Q: What does r2SCAN+SOC give for HgFr4P2 [R-3m, No. 166]?
A: The formation enthalpy is -0.45 eV atom⁻¹.